compound	symmetry	system	theory	remark	magnetic moment [μB per atom]	measured
NpMn2	Fd-3m	-	PBEsol+SOC	doubtful	0.2	NpMn2 (cubic Laves phase (MgCu2 type), Fd-3m): saturation moment per atom 0.13 μB (magnetization)
TiCr2NbO8	C222	6 GPa	v2-sregTM	-	0.4	-
TiTaFePt	F-43m	-	HSE06 hybrid DFT	doubtful	0.3	-
V2AgO6	P-1	2 GPa	DFT (PBEsol)	-	0.0	-
MnPd	P4/mmm	+1.5% uniaxial strain along [001], other dimensions held	DFT (PBEsol)	-	0.0	-
CrNi3	Pmmm	+1.5% biaxial strain in the (001) plane, other dimensions held	r2SCAN meta-GGA	-	0.9	-
Mg3Dy	Fm-3m	-	BLYP+U+SOC	not the ground state	1.3	-
Cr2TiTa2C5	R3m	-	rMS-RPBEl	-	0.4	-
1T-VTe2	P-3m1	+0.5% strain applied along the [0001] axis	DFT-LDA	-	0.2	-
UPd2Si2	I4/mmm	-	HSE06 hybrid DFT	-	0.0	-
AmO2	I4_1/amd	-	WC	-	1.7	-
Co4NiVS8	R3m	+1% biaxial strain in the (0001) plane	DFT (PBEsol)	-	0.1	-
Ca2VO4	I4/mmm	-	WC	-	0.1	-
Fe2Co7Pt3	Cm	-2% (001) biaxial strain	HSE06 hybrid DFT	doubtful: the cells may be in different spin or electronic states, so their differences needn't come from the stated change	1.7	-
Rb2MnBr4	Fmmm	-2% strain applied along the [001] axis	r2SCAN meta-GGA	-	0.0	-
Chevrel-phase NpMo6Se8	-	+1% (0001) biaxial strain	r2SCAN meta-GGA	-	0.3	-